Simulation summary

PdTaNbS6 (space group Cm), sheet, 1 layer
functional: DFT-PBE
work function: 5.60 eV

monoclinic Ni₅Pd₂ (space group #12), (100) surface, 4.2 Å film
functional: MEAM (force field)
surface energy: 1.72 J/m2